amorphous InGaZnO$_4$ generated with a cooling rate of 270 K/ps, hydroxyl's O at interstitial H (charge -1; with two electrons trapped on metals)
functional: LAK on r2SCAN geometries
remark: such values missed their lab check; a learned potential made the glass; some sites may ionize in a larger cell; some sites aren't minima in HSE06; most sites include a lasting rearrangement of the glass; most sites are probably less stable than at charge +1
average magnitude of C_Q = e²qQ/h for ¹⁷O across 32 sites: 5.79 MHz
minimum absolute nuclear quadrupole coupling constant C_Q of oxygen-17 among 32 sites: 3.51 MHz
largest absolute ¹⁷O NQCC (C_Q) of 32 oxygen sites: 7.45 MHz
1σ spread in the magnitude of C_Q(¹⁷O) across 32 sites: 1.10 MHz
site-averaged magnitude of C_Q for ¹⁷O coordinated to 2 Ga and 1 Zn (3 sites): 5.37 MHz
size of the quadrupole coupling C_Q of ¹⁷O (mean over the 4 sites where it's bonded to 2 In): 5.96 MHz

amorphous InZnO_x (In/Zn = 1/3), O atom (of those within 4 Å) whose 1s level changes most at interstitial H (charge -1)
functional: r²SCAN
remark: such values missed their lab check; a learned potential made the glass; some sites include a lasting rearrangement of the glass; most sites probably have a lower form
average magnitude of C_Q = e²qQ/h for ¹⁷O across 16 sites: 2.54 MHz
minimum absolute nuclear quadrupole coupling constant C_Q of oxygen-17 among 16 sites: 0.63 MHz
largest absolute ¹⁷O NQCC (C_Q) of 16 oxygen sites: 4.85 MHz
1σ spread in the magnitude of C_Q(¹⁷O) across 16 sites: 1.22 MHz
site-averaged magnitude of C_Q for ¹⁷O coordinated to 2 In and 2 Zn (5 sites): 1.98 MHz
site-averaged magnitude of C_Q for ¹⁷O coordinated to 1 In and 3 Zn (8 sites): 2.46 MHz

amorphous InZnO_x (In/Zn = 1/2), O atom (of those within 4 Å) whose 1s level changes most at interstitial H (charge -1)
functional: r²SCAN
remark: such values missed their lab check; a learned potential made the glass; some sites may ionize in a larger cell; some sites aren't minima in HSE06; some sites include a lasting rearrangement of the glass; most sites probably have a lower form
average magnitude of C_Q = e²qQ/h for ¹⁷O across 8 sites: 2.71 MHz
minimum absolute nuclear quadrupole coupling constant C_Q of oxygen-17 among 8 sites: 1.07 MHz
largest absolute ¹⁷O NQCC (C_Q) of 8 oxygen sites: 4.87 MHz
1σ spread in the magnitude of C_Q(¹⁷O) across 8 sites: 1.17 MHz

amorphous In-Ga-Zn oxide (In:Ga:Zn = 1:1:4), O atom (of those within 4 Å) whose 1s level changes most at an O vacancy (charge 0)
functional: LAK on r2SCAN geometries
remark: such values missed their lab check; a learned potential made the glass; some sites may ionize in a larger cell; some sites include a lasting rearrangement of the glass
average magnitude of C_Q = e²qQ/h for ¹⁷O across 16 sites: 2.86 MHz
minimum absolute nuclear quadrupole coupling constant C_Q of oxygen-17 among 16 sites: 1.14 MHz
largest absolute ¹⁷O NQCC (C_Q) of 16 oxygen sites: 5.11 MHz
1σ spread in the magnitude of C_Q(¹⁷O) across 16 sites: 1.15 MHz
site-averaged magnitude of C_Q for ¹⁷O coordinated to 1 Ga and 3 Zn (4 sites): 2.08 MHz
size of the quadrupole coupling C_Q of ¹⁷O (mean over the 4 sites where it's bonded to 4 Zn): 2.05 MHz

amorphous Ga-Zn oxide (Ga:Zn = 1:2), O atom (of those within 4 Å) whose 1s level changes most at interstitial H (charge -1)
functional: LAK on r2SCAN geometries
remark: such values missed their lab check; a learned potential made the glass; some sites include a lasting rearrangement of the glass; most sites probably have a lower form
average magnitude of C_Q = e²qQ/h for ¹⁷O across 8 sites: 4.28 MHz
minimum absolute nuclear quadrupole coupling constant C_Q of oxygen-17 among 8 sites: 1.23 MHz
largest absolute ¹⁷O NQCC (C_Q) of 8 oxygen sites: 6.05 MHz
1σ spread in the magnitude of C_Q(¹⁷O) across 8 sites: 1.89 MHz

a-InGaZnO (In:Ga:Zn = 2:1:2), O atom (of those within 4 Å) whose 1s level changes most at interstitial H (charge -1)
functional: r²SCAN
remark: such values missed their lab check; a learned potential made the glass; some sites aren't minima in HSE06; some sites include a lasting rearrangement of the glass; most sites probably have a lower form
site-averaged magnitude of C_Q for ¹⁷O coordinated to 1 In and 3 Zn (3 sites): 2.96 MHz

a-InGaZnO (In:Ga:Zn = 1:2:1), O atom (of those within 4 Å) whose 1s level changes most at an O vacancy holding one H (charge +1)
functional: HSE06 on r2SCAN geometries
remark: such values missed their lab check; a learned potential made the glass; some sites include a lasting rearrangement of the glass
average magnitude of C_Q = e²qQ/h for ¹⁷O across 12 sites: 4.73 MHz
minimum absolute nuclear quadrupole coupling constant C_Q of oxygen-17 among 12 sites: 1.72 MHz
largest absolute ¹⁷O NQCC (C_Q) of 12 oxygen sites: 6.80 MHz
1σ spread in the magnitude of C_Q(¹⁷O) across 12 sites: 1.78 MHz

amorphous Ga-Zn oxide (Ga:Zn = 1:5), hydroxyl's O at interstitial H (charge -1; with two electrons trapped on metals)
functional: r²SCAN
remark: such values missed their lab check; a learned potential made the glass; some sites may ionize in a larger cell; most sites include a lasting rearrangement of the glass; most sites are probably less stable than at charge +1
average magnitude of C_Q = e²qQ/h for ¹⁷O across 8 sites: 5.31 MHz
minimum absolute nuclear quadrupole coupling constant C_Q of oxygen-17 among 8 sites: 4.61 MHz
largest absolute ¹⁷O NQCC (C_Q) of 8 oxygen sites: 6.81 MHz
1σ spread in the magnitude of C_Q(¹⁷O) across 8 sites: 0.71 MHz

a-InGaZnO (In:Ga:Zn = 1:3:6), O atom (of those within 4 Å) whose 1s level changes most at an O vacancy (charge 0)
functional: HSE06 on r2SCAN geometries
remark: such values missed their lab check; a learned potential made the glass; some sites may ionize in a larger cell; some sites include a lasting rearrangement of the glass
average magnitude of C_Q = e²qQ/h for ¹⁷O across 17 sites: 4.11 MHz
minimum absolute nuclear quadrupole coupling constant C_Q of oxygen-17 among 17 sites: 1.77 MHz
largest absolute ¹⁷O NQCC (C_Q) of 17 oxygen sites: 5.97 MHz
1σ spread in the magnitude of C_Q(¹⁷O) across 17 sites: 1.26 MHz
site-averaged magnitude of C_Q for ¹⁷O coordinated to 2 Ga and 1 Zn (3 sites): 5.26 MHz
site-averaged magnitude of C_Q for ¹⁷O coordinated to 1 Ga and 3 Zn (6 sites): 3.56 MHz

amorphous In-Ga-Zn oxide (In:Ga:Zn = 1:3:2), O atom (of those within 4 Å) whose 1s level changes most at an O vacancy holding two H (charge 0)
functional: r²SCAN
remark: such values missed their lab check; a learned potential made the glass; some sites aren't minima in HSE06; some sites include a lasting rearrangement of the glass
average magnitude of C_Q = e²qQ/h for ¹⁷O across 6 sites: 4.20 MHz
minimum absolute nuclear quadrupole coupling constant C_Q of oxygen-17 among 6 sites: 2.69 MHz
largest absolute ¹⁷O NQCC (C_Q) of 6 oxygen sites: 5.46 MHz
1σ spread in the magnitude of C_Q(¹⁷O) across 6 sites: 1.03 MHz

amorphous InZnO_x (In/Zn = 1/5), O atom (of those within 4 Å) whose 1s level changes most at an O vacancy (charge +2)
functional: LAK on r2SCAN geometries
remark: such values missed their lab check; a learned potential made the glass; some sites include a lasting rearrangement of the glass
average magnitude of C_Q = e²qQ/h for ¹⁷O across 8 sites: 2.34 MHz
minimum absolute nuclear quadrupole coupling constant C_Q of oxygen-17 among 8 sites: 1.45 MHz
largest absolute ¹⁷O NQCC (C_Q) of 8 oxygen sites: 3.44 MHz
1σ spread in the magnitude of C_Q(¹⁷O) across 8 sites: 0.66 MHz
site-averaged magnitude of C_Q for ¹⁷O coordinated to 1 In and 3 Zn (3 sites): 2.90 MHz
size of the quadrupole coupling C_Q of ¹⁷O (mean over the 4 sites where it's bonded to 4 Zn): 1.87 MHz

amorphous In2O3, hydroxyl's O at an O vacancy holding two H (charge +2)
functional: r²SCAN
remark: such values missed their lab check; a learned potential made the glass
average magnitude of C_Q = e²qQ/h for ¹⁷O across 4 sites: 5.55 MHz
minimum absolute nuclear quadrupole coupling constant C_Q of oxygen-17 among 4 sites: 5.11 MHz
largest absolute ¹⁷O NQCC (C_Q) of 4 oxygen sites: 5.93 MHz
1σ spread in the magnitude of C_Q(¹⁷O) across 4 sites: 0.37 MHz